Calculations on v(O) (q = 0) in Li2SiTeO6 [R3, No. 146] with r²SCAN+rVV10 yield a M_tot(with vacancy) − M_tot(pristine) of 0.00 μB. Calculations on a neutral N vacancy in InAlN2 [Pna21] with DFT (r2SCAN) yield a M_tot(with vacancy) − M_tot(pristine) of 0.00 μB. Calculations on v(O) (q = 0) in Be3PbO4 [P-62c, No. 190] with DFT (r2SCAN) yield a M_tot(with vacancy) − M_tot(pristine) of 0.00 μB. Calculations on v(O) (q = 0) in Ca2RuO4 (dicalcium ruthenate) [P21/c, No. 14] with DFT (r2SCAN) yield a M_tot(with vacancy) − M_tot(pristine) of 0.00 μB. With DFT (r2SCAN), we obtain for v(Zn) (q = 0) in alpha-zinc diphosphide a M_tot(with vacancy) − M_tot(pristine) of 2 μB. With DFT (r2SCAN), we obtain for a neutral Sr vacancy in Sr11Ge4N6 [P4/nbm] (remark: unsure) a M_tot(with vacancy) − M_tot(pristine) of 0.00 μB. With DFT (r2SCAN), we obtain for v(O) (q = 0) in Ru4CdPb3O14 [C2, No. 5] a M_tot(with vacancy) − M_tot(pristine) of 0.10 μB. With DFT (r2SCAN), we obtain for a neutral C vacancy in PaTaC2 [R-3m] a M_tot(with vacancy) − M_tot(pristine) of 0.75 μB.